Calculated properties

crystal & symmetry & method & remark & result \\
\hline
ordered Si₀.₅Sn₀.₅ & P3m1 & PBEsol & - & density of states within about 0.4 eV of the Fermi level 0.166 states/eV per atom \\
PtFeMn & Fmm2 & PBE & - & formation energy -0.12 eV per atom \\
NiCoFe₂B₄ & Pm & MACE-MPA-0 (machine-learned potential) & without LO-TO splitting & highest zone-center phonon 689 cm⁻¹ \\
Ta₂ScAgO₇ & P4/mmm & MACE-MPA-0+D3(BJ) (machine-learned potential) & - & volume 14.0 Å³ per atom \\